First-principles data

Within r2SCAN+rVV10, K2Pb2Te3 [I213] is found to have an incompressibility of 17 GPa.
Na3FeCrV3O12 [Ia-3] was studied in r2SCAN, where its incompressibility equals 95 GPa.